r²SCAN gives Cu (space group Fm-3m) (under a constant hydrostatic pressure of 8 GPa, in tension along [100], other stresses relaxed, stress and strain counted from the hydrostatic state) (remark: past the first instability in r2SCAN) a length of the most stretched Cu–Cu bond at 10% tensile strain of 2.578 Å, a length of the most stretched Cu–Cu bond at 12.5% tensile strain of 2.605 Å, a length of the most stretched Cu–Cu bond at 15% tensile strain of 2.633 Å, a length of the most stretched Cu–Cu bond at 17.5% tensile strain of 2.662 Å, a length of the most stretched Cu–Cu bond at 20% tensile strain of 2.692 Å and a length of the most stretched Cu–Cu bond at 22.5% tensile strain of 2.723 Å.